Simulation summary

compound; space group; method; net magnetic moment [μB per atom]
La4Ni13C4; Cmmm; DFT-PBE; 0.00